a search for surface states (r²SCAN) run on orthorhombic iridium disulphide (IrS2) (No. 62) (remark: may differ on a face or cut of like energy) finished: calculated part of the energy gap Eg taken up by surface states = 0.61 eV
a search for surface states (r²SCAN) run on apatite-type Sr5As3O12F finished: calculated part of the energy gap Eg taken up by surface states = 0.18 eV, calculated intrusion of filled surface bands into the bulk gap = 0.18 eV, calculated extent of unoccupied surface states into the band gap = 0.00 eV